Computed values

With DFT (r2SCAN), we obtain for a Ga atom (bonded to 4 O; 3.63 Å from the defect) at interstitial H (charge +1; as a hydroxyl; nearest metals In at 2.5 Å, In at 2.5 Å, Zn at 2.6 Å, In at 2.7 Å and In at 2.7 Å) in amorphous InGaZnO4 of low density (4.75 g/cm³) (remark: not checked against measurements; a learned potential made the glass; without the cell's charged background, about 0.2 eV higher per unit of positive charge; with the core hole its sign may differ) an initial-state chemical shift of the Ga 1s binding energy from its mean in the defect-free film of -0.10 eV and a ΔEB(Ga 1s, initial state) with respect to the same site in the defect-free cell of 0.24 eV.
Calculations on ZrO2 in the monoclinic P21/c phase with cation-site fractions of 6.25% Al and 6.25% Ga and a compensating O-site vacancy fraction of 3.12% (zero external stress, random alloy modelled by one Zr28Al2Ga2O62 SQS) with r²SCAN+rVV10 yield a density ρ of 5.630 g cm⁻³ and an effective polar phonon frequency of 348 cm⁻¹.
With harmonic transition-state theory on optB88-vdW//rev-vdW-DF2, we obtain for bond scission in RhCl(CO)2* to give RhCl(CO)* and CO* on Rh(111) with a pre-existing CH3 adlayer of density 6.0 nm⁻² (lateral cell area: 1.01 nm²) (remark: the same calculation in rev-vdW-DF2 missed its lab check on clean surfaces' barriers; the barrier may be too high, as the path starts above the reactants' lowest state; the layer rearranges into a higher form than its reference, and a lower one may exist; the search may have missed a lower arrangement of the layer; may be too fast, as any rise to the separated fragments isn't counted) a log10 of the rate constant of the forward reaction in s⁻¹ at 200 °C of 9.6, a log10 of the rate constant of the forward reaction in s⁻¹ at 300 °C of 10.2, a log10 of the rate constant of the forward reaction in s⁻¹ at 400 °C of 10.5 and a log10 of the reactive sticking coefficient at 300 °C, neglecting site blocking by the layer of 0.0.
Calculations on Al(CH3O)Cl2* → AlCl2* + CH3O* on Al-terminated Al3Ta(110) with rev-vdW-DF2 (remark: this method puts whole depositions too far uphill) yield an energy of reaction with all species adsorbed separately of 0.80 eV.
Calculations on an O atom (of a hydroxyl; neighbours Ga at 2.07 Å (which has 5 O), In at 2.24 Å (6 O), In at 2.26 Å (6 O); H at 0.978 Å; 0.98 Å from the defect) at interstitial H (charge +1; as a hydroxyl; nearest metals In at 2.4 Å, Ga at 2.5 Å, In at 2.6 Å, Ga at 3.0 Å and Ga at 3.4 Å) in amorphous In-Ga oxide (In:Ga = 1:5) with DFT (r2SCAN) (remark: such values missed their lab check; a learned potential made the glass) yield a ¹⁷O QCC (C_Q) of -5.28 MHz and a quadrupolar asymmetry parameter ηQ of 0.23.
With DFT (PBEsol), we obtain for the open [11-2] step on the (111) surface of nickel disilicide (CaF₂ structure, non-reconstructed, from vicinal (132) with monolayer steps separated by 7.6 Å terraces, complete Si–Ni–Si sandwich on top, step-edge termination with the third lowest PBEsol energy midway between the Si-rich and Ni-rich limits, fewest neighbors on Ni (4), 1 fewer Si per edge repeat than bulk and terraces account for) (remark: rough, as it depends on the slab's thickness; such dipoles came out smaller than the few measured ones) a step-induced dipole moment μ per edge repeat (μ > 0 lowers the work function) of -0.017 D.
Calculations on a C dangling bond (backed by three Si) near the interface of SiO2 on the polar faces of 4H-SiC (0.8 Å into the 4H-SiC from interface 2, the C face, (000-1), of 4H-SiC against SiO2, total charge 0, reaction: C• + NH3 → C-NH2 + H) with RPBE (remark: one path at one site in one model; not checked against measurements) yield a barrier for the forward reaction of 3.30 eV, a reverse barrier of 0.90 eV and a reaction energy, ΔE of 2.40 eV.
With harmonic transition-state theory on optB88-vdW//rev-vdW-DF2, we obtain for the dissociation step *CH2NH → *CH2 + *NH on the (10-11) facet of Ru (remark: the same calculation in rev-vdW-DF2 missed its lab check on barriers) a log10 of the rate constant of the forward reaction in s⁻¹ at 200 °C of 1.4, a log10 of the rate constant of the forward reaction in s⁻¹ at 300 °C of 3.6, a log10 of the rate constant of the forward reaction in s⁻¹ at 400 °C of 5.1, a log10(k_rev/s⁻¹) at 300 °C, per site at unit coverages of -3.6 and a log10 of the reactive sticking coefficient at 300 °C of 0.0.
Calculations on gaseous Ir(C5Me5) (name: (pentamethylcyclopentadienyl)iridium) with PBE0-D3(BJ)//ωB97X-D3(BJ) (remark: not checked against measurements; a ground state's spin is unsure) yield a first vertical ionization energy of 5.75 eV, an adiabatic IP of 5.64 eV, an electron affinity at the fixed neutral geometry of 0.73 eV and an adiabatic electron affinity (EA_a) of 0.85 eV.
With r²SCAN+rVV10//rev-vdW-DF2, we obtain for oxygen atom transfer from adsorbed MoO((CH3)3CN) to the Mo(110) surface leaving adsorbed Mo((CH3)3CN) (remark: this method puts whole depositions too far uphill; a ligand is bound by another atom than usual; a bond is so stretched that an adsorbate may be little more than its pieces) an energy of reaction with all species adsorbed separately of -0.10 eV.
With r²SCAN+rVV10//rev-vdW-DF2, we obtain for an overlayer of SiF on Si-terminated C54-phase TiSi2(111) (lateral cell area: 1.36 nm²) (remark: not checked against measurements; the surface itself rearranges; at best metastable in rev-vdW-DF2; lies above a mixture of thinner and denser layers in rev-vdW-DF2; may be far too high, as forms that rebuild the surface were set aside) an adlayer formation energy per adsorbate at 4.4 nm⁻², from HF(g), SiH4(g) and H2(g) of -1.40 eV.
With r²SCAN+rVV10, we obtain for a pseudomorphic Mo overlayer on Ta(100) (3-monolayer film) an E_vac − EF of 3.82 eV, a min. distance, first deposited layer to substrate tantalum atoms of 2.78 Å, a Bader charge q per atom, first atomic layer of -0.25 e, a size of the outermost atomic layer's Hirshfeld spin moment, per atom of 1.07 μB and a first moment of the top layer's d-projected DOS relative to EF of -0.01 eV.
Calculations on F on O's site next to Ge on Si's site in alpha-quartz SiO2 in P3221 (charge 0, spin 1/2, about C1 symmetry, nucleus: Si with 4 O at 1.60 to 1.61 Å, 3.17 Å from the atom with the most spin) with hybrid DFT (HSE06) (remark: the isotropic part lacks core polarization) yield a ²⁹Si principal hyperfine coupling constant (smallest in magnitude) of -4.87 MHz, a ²⁹Si A-tensor principal component of second-largest magnitude of -5.38 MHz and a largest-magnitude principal value of the ²⁹Si hyperfine tensor of -9.08 MHz.
Calculations on gaseous c-C4F7 (name: heptafluorocyclobutyl radical) with ωB97X-D3(BJ) yield a least positive Hirshfeld spin population of any carbon atom of 0.02 and a maximum Hirshfeld atomic spin population for C of 0.59.
Calculations on an added N atom (bonded to 1 Ga at 1.90 Å and 3 Zn at 1.92 to 2.04 Å; 1.5 Å into the amorphous InGaZn4O7 from the interface) at an O vacancy with 2 N in place of 2 O beside it (charge 0; 1.1 Å into the amorphous InGaZn4O7 from the interface) in a stack of amorphous HfO2 on amorphous InGaZn4O7 with PBEsol ΔSCF on HSE06 geometries (remark: atoms' shifts narrowly missed their lab check; one small model of the interface; includes a wider rearrangement of the stack) yield a N 1s photoelectron binding energy Eb (from the a-InGaZn4O7 valence-band top, scale anchored to one experimental line) of 395.24 eV.
With rev-vdW-DF2 on r²SCAN+rVV10 geometries, we obtain for the reaction Si-CH3 + NH3 → Si-NH2 + CH4 of one molecule with one Si-CH3 bond in hydrogenated amorphous silicon carbonitride (a-SiCN:H, 39 at.% H, Si36N22C28H54 cell) (at a typical Si–C linkage of 1.87 Å, target Si bonded to 2 N and 2 C, leaving C to 3 H and 1 Si, with Si–C–X angles of 107°, 111° and 115°) (remark: not checked against measurements; the glass is a bond-switching model; other bonds change too) an insertion energy of the intact molecule from the gas phase to a site beside the bond in the empty glass of 1.09 eV.
With r²SCAN+rVV10, we obtain for Co at the In position in In3AlAs4 in P-43m, No. 215 (ordered alloy) a Q_Bader(Co), q = -1 of 0.57 e.
With ωB97X-D3(BJ), we obtain for gaseous W(SiH2Cl)Cl4 a total dipole moment of 2.47 D.
Calculations on diffusion of the Ru vacancy along the coincidence interface of RuAl(110) with Ta-terminated WC-type TaN(0001) (matched at 6:10 surface cells, rotated by 24.7°, TaN strained by 1.6% and -0.5%) with DFT (r2SCAN) (remark: this method missed its lab check; an idealized interface) yield a segregation energy relative to the same defect in bulk RuAl (negative = favourable) of -0.23 eV.
Calculations on an O atom (neighbours Ga at 1.86 Å (which has 4 O), Zn at 1.97 Å (4 O), In at 2.06 Å (5 O)) in amorphous phase of In-Ga-Zn-O with 1:1:4 cation stoichiometry (defect-free, melt-quenched sample 1) with DFT (r2SCAN) (remark: not checked against measurements; a learned potential made the glass) yield an initial-state chemical shift of the O 1s binding energy from its mean in the defect-free film of -0.03 eV.
With LC-ωPBE-D3(BJ)/SMD//B3LYP-D4, we obtain for F⁻ attack on an In(OH)2(H2O)-NHIn(OH)2(H2O) cluster representing InN with In–N bond rupture in aqueous medium (3 additional explicit waters, etchant concentration 1 mol/L, via initial coordination of the entering group to the metal) (remark: this method missed its lab check; the change with temperature is unreliable; the metal has fewer neighbors than in many solids, so may react far more easily than its film; the metal may hold too few waters; ωB97M-V's barriers on metals are below measured ones; forms with a further bridge, which can be much lower, were left out) a decadic logarithm of the Eyring–Polanyi rate per bond in s⁻¹ at 80 °C with etchant at 1 mol dm⁻³ of 2.0.
Calculations on an In atom (bonded to 6 O; to 5 O without the defect; 2.81 Å from the defect) at interstitial H (charge -1; as a hydroxyl; nearest metals Zn at 2.5 Å, In at 2.6 Å, Ga at 2.6 Å, Zn at 2.6 Å and Zn at 2.7 Å) in amorphous phase of In-Ga-Zn-O with 2:1:2 cation stoichiometry with LAK on r²SCAN geometries (remark: such values missed their lab check, which had only other elements; a learned potential made the glass; it may ionize in a larger cell; metals trap two of the electrons, and in HSE06 such forms are almost never as stable as charge +1) yield a C_Q(¹¹⁵In) of 185 MHz.
Calculations on a Ta interstitial in diamond cubic elemental silicon (charge 0, spin 1/2, about C3v symmetry, nucleus: Si with 4 Si at 2.32 to 2.35 Å, 4.84 Å from the atom with the most spin) with hybrid DFT (HSE06) (remark: sensitive to the k-mesh; the isotropic part lacks core polarization) yield an isotropic hyperfine interaction with the ²⁹Si nucleus of -55.4 MHz and an anisotropic part b of the silicon-29 hyperfine interaction (where A∥ = a + 2b) of -4.48 MHz.
Calculations on the reaction Si-N + H2O → Si-OH + H-N of one molecule with one Si-N bond in amorphous-phase Si4O5N2 (one representative 1.73 Å bond, attacked Si coordinated by 2 O and 2 N, leaving N by 3 Si at 131° and 131° to that bond) with r²SCAN+rVV10 (remark: a learned potential made the glass; the attacked bond doesn't fully break) yield a ZPE(products) − ZPE(free reactant molecule) − ZPE(empty glass) of 0.14 eV.